LDA gives Co2Al2Si [P-3m1] (under uniaxial strain of -1% in the [0001] direction) a DOS near EF (about ±0.2 eV) of 0.589 states/eV per atom, a strain energy per atom of 1.176 meV per atom and a uniaxial stress (tension positive) of -2.961 GPa.
r²SCAN gives Hf2VC [P6_3/mmc] a DOS near EF (about ±0.2 eV) of 0.792 states/eV per atom, a spin polarization near EF of 21.99 % and a largest atomic spin magnetic moment of 1.852 μB.
r²SCAN predicts that MoCu [Pmmn] (with the lattice vectors of TaCu) has a DOS near EF (about ±0.2 eV) of 0.752 states/eV per atom, a mean Fermi velocity ⟨vF⟩ of 3.668 10⁵ m/s, an intraband plasma frequency ωp (isotropic average) of 4.884 eV and a directionally averaged resistivity–mean free path product of 9.566 10⁻¹⁶ Ω m².
HSE06 gives TiAu2Sn [P4/mmm] a DOS near EF (about ±0.2 eV) of 0.569 states/eV per atom and a mean Fermi velocity ⟨vF⟩ of 4.442 10⁵ m/s.
LDA predicts that Zr2Cu3In2 [R-3m] (on the lattice of Zr2Ir3In2) has a DOS near EF (about ±0.2 eV) of 0.679 states/eV per atom.
r²SCAN gives In3NAs2 [P3m1] (+3% uniaxial strain along [0001]) a DOS near EF (about ±0.2 eV) of 0.125 states/eV per atom, a strain energy per atom of 7.310 meV per atom and a uniaxial stress (tension positive) of 3.328 GPa.
r²SCAN gives WSn [P6/mmm] (on the lattice of VSn) a DOS near EF (about ±0.2 eV) of 0.469 states/eV per atom, an intraband plasma frequency ωp (isotropic average) of 5.248 eV, an in-plane Drude plasma frequency of 4.504 eV, a bare c-axis plasma frequency ωp,c of 6.486 eV, a directionally averaged resistivity–mean free path product of 12.02 10⁻¹⁶ Ω m² and an ab-plane ρ × λ of 15.60 10⁻¹⁶ Ω m².
PBEsol gives CaLaRhCo [Amm2] a DOS near EF (about ±0.2 eV) of 0.816 states/eV per atom, a mean Fermi velocity ⟨vF⟩ of 2.023 10⁵ m/s, a spin polarization near EF of -34.79 % and a largest atomic spin magnetic moment of 0.724 μB.
WC gives MgAgPdZn [F-43m] a DOS near EF (about ±0.2 eV) of 0.323 states/eV per atom and a mean Fermi velocity ⟨vF⟩ of 11.03 10⁵ m/s.
PBEsol gives Hf2AlO [P6_3/mmc] (with the lattice vectors of Ti2AlO) a DOS near EF (about ±0.2 eV) of 0.432 states/eV per atom.
HSE06 predicts that HfMoSn [I4/mmm] has a DOS near EF (about ±0.2 eV) of 0.455 states/eV per atom.
WC gives CdSe [Fm-3m] (-1% (001) biaxial strain) a DOS near EF (about ±0.2 eV) of 0.311 states/eV per atom and a mean Fermi velocity ⟨vF⟩ of 4.126 10⁵ m/s.
LDA gives La2Ni3Si [P-6m2] a DOS near EF (about ±0.2 eV) of 0.652 states/eV per atom.
SOGGA gives TiSe2 [I4_1/amd] a DOS near EF (about ±0.2 eV) of 0.451 states/eV per atom.
HISS gives CaMgPd2Si2 [P-3m1] (with the lattice vectors of CaMgPd2Ga2) a DOS near EF (about ±0.2 eV) of 0.346 states/eV per atom.
PBEsol predicts that ZnSiAs2 [R3m] (pressurized to 6 GPa) has a DOS near EF (about ±0.2 eV) of 0.148 states/eV per atom.